First-principles data

NaCl-type ScAs, species: H2O O2, start: crystal by r2SCAN meta-GGA -> negative of the reaction energy for H₂O uptake 1.81 eV per molecule, first-step H₂O uptake by mass 22.5 %, negative of the reaction energy for O₂ uptake 8.61 eV per molecule, first-step O₂ uptake by mass 20.0 %
Ni₂PtO₄ (space group #65) by r2SCAN+U -> enthalpy of formation -0.99 eV atom⁻¹
LiCd₂InTe₄ (space group #31) by HSE06 hybrid DFT -> magnetization M 0.00 μ_B/atom
ScTaN₂ (space group #194), (10-10) slab by r2SCAN meta-GGA -> surface energy per unit area 2.42 J m-2